Zn3Pd in P-6m2, #187 by r2SCAN+rVV10 → volume 14.3 Å³/atom
ordered Zr0.5Ti0.5Cl3 in P-31m, #162 by rev-vdW-DF2 → volume 24.9 Å³/atom